Compound; Space group; Case; Theory; Result
Ca2MnO4; Cmce; -; HSE; calculated min. direct gap 2.78 eV
Rb24Pb7RuF48; P-1; -; r²SCAN; V/N 20.1 Å^3/atom
Ni13Ga3Ge6; P3_121; -; r²SCAN; "elastic shear modulus 69 GPa; elastic modulus 184 GPa"
WReB; Fmmm; -; r²SCAN; "mass density 17.74 g/cm^3; E_compound − E_competing phases 50 meV per atom; electronic density of states at the Fermi level N(E_F) 0.55 per eV per atom"
Ho6P5; C2/m; -; r²SCAN; formation enthalpy -1.70 eV per atom
HgIn2Te; R-3m; -; r2SCAN+rVV10; K_0 36 GPa
Sc5Sn3; P63/mcm; (11-22) surface; r²SCAN; WF 3.69 eV
Cs6OBr4; R-3c; -; r2SCAN+rVV10; formation enthalpy -1.83 eV per atom